At the r2SCAN+rVV10 level, CdHg2SeO6 (100) (space group P-1, no. 2) (d_slab = 11.9 Å) shows a calculated direct gap Eg,dir of 1.819 eV.
According to HSE06, niobium(IV) oxide (010) (space group P-1, no. 2) (d_slab = 8.6 Å) (remark: doubtful) has a calculated direct gap Eg,dir of 0.841 eV.
According to HSE06, Cs2LiSb (010) (space group Cmcm, no. 63) (d_slab = 17.5 Å) has a calculated direct gap Eg,dir of 0.755 eV.
According to HSE06, the (110) surface of RbIn4I5 (space group I4/m) (7.7 Å film) has a calculated direct gap Eg,dir of 3.117 eV.
At the PBEsol level, SrAuAs (110) (space group I4_1md, no. 109) (d_slab = 4.6 Å) (remark: doubtful: the gap is so narrow that the bands may be crossed or inverted) shows a calculated direct gap Eg,dir of 0.172 eV.
At the HSE06 level, dichlorodioxomolybdenum(VI) (space group Cc, no. 9) shows a calculated direct gap Eg,dir of 3.221 eV.
At the MS-B86bl level, Ca3Zn2As4 (010) (space group C2/m, no. 12) (d_slab = 8.2 Å) (remark: doubtful: the gap is so narrow that the bands may be crossed or inverted) shows a calculated direct gap Eg,dir of 0.441 eV.
According to HSE06+D3(BJ), a sheet of ZnRe2O8 (space group P-3m1) (1 layer) has a calculated direct gap Eg,dir of 5.584 eV.
According to r2SCAN, WSnS3Te (010) (space group Imm2, no. 44) (d_slab = 8.7 Å) has a calculated direct gap Eg,dir of 0.523 eV.
At the HSE06 level, a (100)-oriented film of K2MgGeSe4 (ca. 12 Å thick, in the ordered crystal's own setting) shows a calculated direct gap Eg,dir of 3.109 eV.
At the HSE06 level, the (110) surface of SrCa3Ge2 (space group Pmc21) (8.5 Å film) shows a calculated direct gap Eg,dir of 0.437 eV.
According to HISS, HfGeSi2O8 (010) (space group Cmm2, no. 35) (d_slab = 9.5 Å) has a calculated direct gap Eg,dir of 5.260 eV.
According to EV93, Pb5S3Se2 (110) (space group C2/m, no. 12) (d_slab = 8.0 Å) has a calculated direct gap Eg,dir of 1.293 eV.
According to LDA, the (001) surface of CsBH4 (space group F-43m) (7.2 Å film) has a calculated direct gap Eg,dir of 5.354 eV.
According to r2SCAN, ilmenite-type zinc metatitanate (10-11) (d_slab = 12.5 Å) has a calculated direct gap Eg,dir of 3.284 eV. Measurements on bulk ZnTiO3 (R-3) find a band gap of 3.1 eV.
At the HSEsol level, a two-dimensional (2D) nanosheet of SnPS3 (space group R-3, no. 148) (1 monolayer) shows a calculated direct gap Eg,dir of 2.654 eV.